Computed values

Task: estimate the r2SCAN+U result for In3MoO7 [P21].
Answer: O 2p orbital occupancy per atom 4.9 and normalized first moment of the occupied O 2p projected density of states about the VBM -3.23 eV

Task: estimate the r²SCAN result for NbIrCuGa [F-43m, #216].
Answer: Nb 4d orbital occupancy per atom 4.3, normalized first moment of the occupied Nb 4d projected density of states about the VBM -2.99 eV, Ir 5d orbital occupancy per atom 7.9, normalized first moment of the occupied Ir 5d projected density of states about the VBM -3.38 eV, Cu 3d orbital occupancy per atom 9.7 and normalized first moment of the occupied Cu 3d projected density of states about the VBM -3.13 eV

Q: What does r²SCAN give for La8Au2Al [Imm2, #44]?
A: The La 5d orbital occupancy per atom is 2.3, the band center ε_5d − E_F of occupied La states is -1.26 eV, the La 4f orbital occupancy per atom is 0.1, the band center ε_4f − E_F of occupied La states is -1.05 eV, the Au 5d orbital occupancy per atom is 9.5 and the band center ε_5d − E_F of occupied Au states is -4.91 eV.

Task: estimate the r²SCAN result for Ba2SrGe6 [Immm, #71].
Answer: Ba 5p orbital occupancy per atom 6.0, band center ε_5p − E_F of occupied Ba states -14.00 eV, Ge 4s orbital occupancy per atom 1.5, band center ε_4s − E_F of occupied Ge states -8.58 eV, Ge 4p orbital occupancy per atom 3.2 and band center ε_4p − E_F of occupied Ge states -2.72 eV

Q: What does r²SCAN give for Ti2Ni-type Hf2Rh?
A: The Hf 5d orbital occupancy per atom is 2.9, the band center ε_5d − E_F of occupied Hf states is -2.32 eV, the Rh 4d orbital occupancy per atom is 8.2 and the band center ε_4d − E_F of occupied Rh states is -3.20 eV.

Task: estimate the r2SCAN+rVV10 result for BaSrAg2As2 [P-3m1, #164].
Answer: Ba 5p orbital occupancy per atom 6.0, normalized first moment of the occupied Ba 5p projected density of states about the VBM -13.97 eV, Ag 4d orbital occupancy per atom 9.9, normalized first moment of the occupied Ag 4d projected density of states about the VBM -5.32 eV, As 4s orbital occupancy per atom 1.8 and normalized first moment of the occupied As 4s projected density of states about the VBM -10.95 eV

Task: estimate the r²SCAN result for Ag2CdSiSe2S2 [Fmm2, #42].
Answer: Ag 4d orbital occupancy per atom 9.9, normalized first moment of the occupied Ag 4d projected density of states about the VBM -3.32 eV, Cd 4d orbital occupancy per atom 10, normalized first moment of the occupied Cd 4d projected density of states about the VBM -8.69 eV, Si 3p orbital occupancy per atom 2.2 and Se 4p orbital occupancy per atom 4.8

Q: What does r2SCAN+rVV10 give for NaPb2InCl8 [P2/m, #10]?
A: The Pb 6s orbital occupancy per atom is 2.0, the normalized first moment of the occupied Pb 6s projected density of states about the VBM is -5.96 eV, the Pb 6p orbital occupancy per atom is 1.2, the In 5s orbital occupancy per atom is 0.8, the normalized first moment of the occupied In 5s projected density of states about the VBM is -6.71 eV and the In 5p orbital occupancy per atom is 1.4.

Task: estimate the r²SCAN result for Sr2VN3 [C2/c, #15].
Answer: V 3d orbital occupancy per atom 3.2, normalized first moment of the occupied V 3d projected density of states about the VBM -2.72 eV, N 2p orbital occupancy per atom 4.4 and normalized first moment of the occupied N 2p projected density of states about the VBM -1.90 eV

Q: What does r²SCAN give for ScMgPt4Ga2 [P4/mmm, #123]?
A: The Sc 3d orbital occupancy per atom is 1.9, the band center ε_3d − E_F of occupied Sc states is -3.32 eV, the Pt 5d orbital occupancy per atom is 9.1, the band center ε_5d − E_F of occupied Pt states is -3.75 eV, the Ga 4s orbital occupancy per atom is 1.3 and the band center ε_4s − E_F of occupied Ga states is -7.46 eV.

Q: What does r²SCAN give for Ra(XeF2)5(AsF6)2 [Fmmm, #69]?
A: The As 4s orbital occupancy per atom is 0.6, the normalized first moment of the occupied As 4s projected density of states about the VBM is -9.51 eV, the As 4p orbital occupancy per atom is 0.9, the normalized first moment of the occupied As 4p projected density of states about the VBM is -5.63 eV, the Xe 5p orbital occupancy per atom is 4.6 and the normalized first moment of the occupied Xe 5p projected density of states about the VBM is -2.35 eV.

Task: estimate the r2SCAN+rVV10 result for C12H12O4 [P-1, #2].
Answer: C 2p orbital occupancy per atom 2.7, normalized first moment of the occupied C 2p projected density of states about the VBM -5.52 eV, H 1s orbital occupancy per atom 0.7, normalized first moment of the occupied H 1s projected density of states about the VBM -5.91 eV, O 2p orbital occupancy per atom 4.4 and normalized first moment of the occupied O 2p projected density of states about the VBM -4.85 eV

Q: What does r²SCAN give for Co5Ir [C2/m, #12]?
A: The Co 3d orbital occupancy per atom is 7.7, the band center ε_3d − E_F of occupied Co states is -3.30 eV, the Ir 5d orbital occupancy per atom is 8.1 and the band center ε_5d − E_F of occupied Ir states is -3.63 eV.

Q: What does r2SCAN+rVV10 give for RbTl2TaI8 [P2/m, #10]?
A: The I 5p orbital occupancy per atom is 5.2 and the normalized first moment of the occupied I 5p projected density of states about the VBM is -2.17 eV.

Task: estimate the r²SCAN result for Ti6SiBi2 [P-62m, #189].
Answer: Bi 6p orbital occupancy per atom 3.8 and band center ε_6p − E_F of occupied Bi states -3.83 eV

Task: estimate the r²SCAN result for Ba4LaRu3O12 [Cm, #8].
Answer: Ru 4d orbital occupancy per atom 5.8, normalized first moment of the occupied Ru 4d projected density of states about the VBM -4.30 eV, O 2p orbital occupancy per atom 4.9 and normalized first moment of the occupied O 2p projected density of states about the VBM -3.61 eV

Task: estimate the r²SCAN result for TaNb2Ga2 [P4/mbm, #127].
Answer: Ta 5d orbital occupancy per atom 3.9, band center ε_5d − E_F of occupied Ta states -1.76 eV, Nb 4d orbital occupancy per atom 4.3, band center ε_4d − E_F of occupied Nb states -2.01 eV, Ga 4s orbital occupancy per atom 1.0 and band center ε_4s − E_F of occupied Ga states -7.24 eV

Q: What does r²SCAN give for Y5Ge2Sb [I4/mcm]?
A: The Sb 5s orbital occupancy per atom is 1.5, the band center ε_5s − E_F of occupied Sb states is -9.93 eV, the Sb 5p orbital occupancy per atom is 3.8 and the band center ε_5p − E_F of occupied Sb states is -3.19 eV.

Q: What does r²SCAN give for LaHfNbIr2 [I-4m2]?
A: The La 5d orbital occupancy per atom is 2.1, the band center ε_5d − E_F of occupied La states is -2.31 eV, the La 4f orbital occupancy per atom is 0.2, the band center ε_4f − E_F of occupied La states is -2.06 eV, the Hf 5d orbital occupancy per atom is 3.0 and the band center ε_5d − E_F of occupied Hf states is -2.72 eV.

Q: What does r²SCAN give for TaV2Ga [P4/mmm, #123]?
A: The Ga 4p orbital occupancy per atom is 2.6 and the band center ε_4p − E_F of occupied Ga states is -3.10 eV.

Task: estimate the r²SCAN result for CaCu8As4 [I4/m].
Answer: Cu 3d orbital occupancy per atom 9.7, band center ε_3d − E_F of occupied Cu states -3.14 eV, As 4s orbital occupancy per atom 1.8, band center ε_4s − E_F of occupied As states -11.42 eV, As 4p orbital occupancy per atom 4.3 and band center ε_4p − E_F of occupied As states -3.73 eV

Task: estimate the r²SCAN result for WMo2 [C2/m, #12].
Answer: W 5d orbital occupancy per atom 4.8, band center ε_5d − E_F of occupied W states -3.15 eV, Mo 4d orbital occupancy per atom 5.2 and band center ε_4d − E_F of occupied Mo states -3.04 eV

Q: What does r2SCAN+rVV10 give for CaCuCrTe3 [P21/m, #11]?
A: The Cu 3d orbital occupancy per atom is 9.8, the normalized first moment of the occupied Cu 3d projected density of states about the VBM is -2.88 eV, the Cr 3d orbital occupancy per atom is 4.8, the normalized first moment of the occupied Cr 3d projected density of states about the VBM is -2.81 eV, the Te 5s orbital occupancy per atom is 1.8 and the normalized first moment of the occupied Te 5s projected density of states about the VBM is -11.74 eV.

Q: What does r²SCAN give for Cs4Pb3F10 [I4/mmm]?
A: The Cs 5p orbital occupancy per atom is 5.9, the normalized first moment of the occupied Cs 5p projected density of states about the VBM is -8.01 eV, the Pb 6s orbital occupancy per atom is 1.9, the normalized first moment of the occupied Pb 6s projected density of states about the VBM is -5.69 eV, the Pb 6p orbital occupancy per atom is 0.7 and the normalized first moment of the occupied Pb 6p projected density of states about the VBM is -4.68 eV.